Simulation summary

Q: What does binary-encounter-Bethe (BEB) theory on G0W0 levels//ωB97X-D3(BJ) give for gaseous CHF=CF (name: 1,2-difluorovinyl radical) (remark: not checked against measurements)?
A: The electron energy at the ionization cross section maximum is 100 eV.